Simulation summary

formula  system  functional  remark  initial-state contribution to the O 1s binding energy shift from the average over O atoms in the defect-free film [eV]  initial-state oxygen 1s core-electron binding energy minus that of the same atom without the defect [eV]
amorphous In-Zn mixed oxide with a molar In-to-Zn ratio of 2:1  O atom (bonded to 2 In and 1 Zn; 3.02 Å from the defect) at interstitial H (charge +1; as a hydroxyl; nearest metals Zn at 2.5 Å, In at 2.6 Å, In at 2.7 Å, In at 3.1 Å and Zn at 3.1 Å)  r2SCAN  not checked against measurements; a learned potential made the glass; includes a lasting rearrangement of the glass; without the cell's charged background, about 0.2 eV higher per unit of positive charge; with the core hole its sign may differ  -0.17  0.01